Computed values

Crystal & Symmetry & System & Functional & Result \\
\hline
CuAu-type NbIr & - & Ta substituting for Ir, substitution level 1/16 & r2SCAN+SOC & mean density of states in a window of roughly ±0.4 eV centred on E$_{F}$ 0.696 states/eV per atom \\
MgPd$_{7}$As$_{2}$Te$_{2}$ & I4/mmm, #139 & - & r2SCAN meta-GGA & mean density of states in a window of roughly ±0.4 eV centred on E$_{F}$ 0.394 states/eV per atom \\
B2 nickel monoaluminide & - & W substituting for Al, substitution level 1/16 & PBEsol+SOC & mean density of states in a window of roughly ±0.4 eV centred on E$_{F}$ 0.520 states/eV per atom \\
Nb2W2Mo3C7 & P3m1 & - & AM05 & mean density of states in a window of roughly ±0.4 eV centred on E$_{F}$ 0.376 states/eV per atom \\
Na-Li compound NaLi$_{7}$ & Im$\bar{3}$m, #229 & - & DFT (PBEsol) & mean density of states in a window of roughly ±0.4 eV centred on E$_{F}$ 0.459 states/eV per atom; highest Γ-point phonon frequency of the simulation cell 301.3 1/cm; mixing enthalpy (reference states: Na and Li, both in space group Im$\bar{3}$m) 23.56 meV/atom \\
scandium gold germanide Sc$_{4}$Au$_{3}$Ge & R$\bar{3}$m, #166 & neutral Sc vacancy defect (14-fold site), 32-atom simulation cell & DFT (PBEsol) & mean density of states in a window of roughly ±0.4 eV centred on E$_{F}$ 0.729 states/eV per atom \\
La-Ga-Al compound La$_{2}$GaAl$_{5}$ & Amm2, #38 & Si substituting for Ga, substitution level 1/4 & DFT-LDA & mean density of states in a window of roughly ±0.4 eV centred on E$_{F}$ 0.307 states/eV per atom \\
BiSb$_{2}$Te$_{4}$ & R$\bar{3}$m, #166 & neutral Bi vacancy defect, 28-atom simulation cell & r2SCAN+D3(BJ) & mean density of states in a window of roughly ±0.4 eV centred on E$_{F}$ 0.229 states/eV per atom \\
HfTiGe & Fmmm & - & r2SCAN meta-GGA & mean density of states in a window of roughly ±0.4 eV centred on E$_{F}$ 0.840 states/eV per atom \\
RuRhNi2Al4 & P4/mmm & Ag substituting for Ru, 1 in 4 & optB86b-vdW & mean density of states in a window of roughly ±0.4 eV centred on E$_{F}$ 0.454 states/eV per atom \\
La-Pt-Sn compound LaPtSn$_{2}$ & P2$_{1}$/m, #11 & - & DFT (PBEsol) & mean density of states in a window of roughly ±0.4 eV centred on E$_{F}$ 0.379 states/eV per atom \\
Mn-Co-Pt-Ni compound Mn$_{2}$CoPtNi$_{8}$ & P2/m, #10 & - & SOGGA11 & mean density of states in a window of roughly ±0.4 eV centred on E$_{F}$ 1.523 states/eV per atom; near-E$_{F}$ spin polarization -8.07 %; max. atomic spin moment m$_{s}$ 2.949 μ_B \\
Zr-Ni-Al compound Zr$_{5}$Ni$_{4}$Al & P4/m, #83 & Sc substituting for Zr (4-fold site), substitution level 1/15 & r2SCAN meta-GGA & mean density of states in a window of roughly ±0.4 eV centred on E$_{F}$ 0.715 states/eV per atom \\
Hf-Ni-Sn compound Hf$_{2}$Ni$_{2}$Sn & P4$_{2}$/mnm, #136 & (100) surface, 14.0 Å thick layer & HSE06 hybrid DFT & mean density of states in a window of roughly ±0.4 eV centred on E$_{F}$ 0.428 states/eV per atom \\
nickel copper selenide Ni$_{4}$CuSe$_{8}$ & F$\bar{4}$3m, #216 & - & r2SCAN meta-GGA & mean density of states in a window of roughly ±0.4 eV centred on E$_{F}$ 0.557 states/eV per atom \\
ScAuIn5 & P4/mmm & - & r2SCAN meta-GGA & mean density of states in a window of roughly ±0.4 eV centred on E$_{F}$ 0.419 states/eV per atom \\
Ba$_{3}$TaNbCrO$_{9}$ & P3m1, #156 & - & r2SCAN meta-GGA & mean density of states in a window of roughly ±0.4 eV centred on E$_{F}$ 0.139 states/eV per atom; near-E$_{F}$ spin polarization -87.22 %; max. atomic spin moment m$_{s}$ 2.372 μ_B \\
Ba-Sr compound Ba$_{2}$Sr$_{7}$ & P$\bar{3}$m1, #164 & - & HSE06 hybrid DFT & mean density of states in a window of roughly ±0.4 eV centred on E$_{F}$ 1.281 states/eV per atom \\
TiVAl2 & P4/mmm & neutral V vacancy, 36-atom cell & DFT (PBEsol) & mean density of states in a window of roughly ±0.4 eV centred on E$_{F}$ 0.788 states/eV per atom \\
Co6Hf2ZrSi6 & C2/m & - & AM05 & mean density of states in a window of roughly ±0.4 eV centred on E$_{F}$ 0.575 states/eV per atom \\
Ba4SrIn6 & P-6m2 & neutral In vacancy (10-fold site), 33-atom cell & r2SCAN+rVV10 & mean density of states in a window of roughly ±0.4 eV centred on E$_{F}$ 0.635 states/eV per atom \\
Ta-Nb compound Ta$_{2}$Nb$_{5}$ & C2/m, #12 & neutral Ta vacancy defect, 28-atom simulation cell & r2SCAN+SOC & mean density of states in a window of roughly ±0.4 eV centred on E$_{F}$ 1.283 states/eV per atom \\
lanthanum nickel antimonide La$_{5}$Ni$_{2}$Sb & Fmmm, #69 & Bi substituting for Sb, substitution level 1/4 & DFT (PBEsol) & mean density of states in a window of roughly ±0.4 eV centred on E$_{F}$ 1.270 states/eV per atom \\
6R-tantalum disulfide & - & vanadium substituting for Ta (site 2 of 2), substitution level 1/8 & rVV10 & mean density of states in a window of roughly ±0.4 eV centred on E$_{F}$ 0.467 states/eV per atom; near-E$_{F}$ spin polarization -5.97 %; total magnetic moment per cell 1.883 μ_B; max. atomic spin moment m$_{s}$ 1.195 μ_B \\
lanthanum manganese iron silicide LaMnFeSi$_{2}$ & I$\bar{4}$m2, #119 & neutral Fe vacancy defect, 25-atom simulation cell & r2SCAN+rVV10 & mean density of states in a window of roughly ±0.4 eV centred on E$_{F}$ 0.610 states/eV per atom; near-E$_{F}$ spin polarization -27.12 %; total magnetic moment per cell 28.05 μ_B; max. atomic spin moment m$_{s}$ 3.607 μ_B \\
potassium tantalum tin oxide K$_{2}$TaSnO$_{6}$ & Fm$\bar{3}$m, #225 & Ge substituting for Sn, substitution level 1/4 & HSE06 hybrid DFT & mean density of states in a window of roughly ±0.4 eV centred on E$_{F}$ 0.390 states/eV per atom \\
silver tantalum sulfide AgTaS$_{3}$ & Cmcm, #63 & - & OFR2 & mean density of states in a window of roughly ±0.4 eV centred on E$_{F}$ 0.053 states/eV per atom \\
lanthanum palladium silver silicide La$_{2}$Pd$_{4}$AgSi$_{3}$ & P$\bar{4}$m2, #115 & Sb substituting for Si (4-fold site), substitution level 1/12 & BEEF-vdW & mean density of states in a window of roughly ±0.4 eV centred on E$_{F}$ 0.586 states/eV per atom \\
Ni$_{2}$GaGeO$_{6}$ & R3, #146 & neutral Ni vacancy defect (site 1 of 2), 40-atom simulation cell & OFR2 & mean density of states in a window of roughly ±0.4 eV centred on E$_{F}$ 0.179 states/eV per atom; near-E$_{F}$ spin polarization 88.25 %; total magnetic moment per cell 8 μ_B; max. atomic spin moment m$_{s}$ 1.263 μ_B \\
MgLa$_{2}$CBi & P4/mmm, #123 & Cd substituting for Mg, substitution level 1/6 & r2SCAN meta-GGA & mean density of states in a window of roughly ±0.4 eV centred on E$_{F}$ 0.422 states/eV per atom \\
aluminum niobium carbide Al$_{4}$Nb$_{3}$C$_{6}$ & R$\bar{3}$m, #166 & neutral C vacancy defect (next to 3 Al and 3 Nb), 52-atom simulation cell & r2SCAN meta-GGA & mean density of states in a window of roughly ±0.4 eV centred on E$_{F}$ 0.248 states/eV per atom \\
Au-Zn compound Au$_{2}$Zn$_{3}$ & P$\bar{3}$m1, #164 & Ni substituting for Au, substitution level 1/18 & r2SCAN+rVV10 & mean density of states in a window of roughly ±0.4 eV centred on E$_{F}$ 0.334 states/eV per atom \\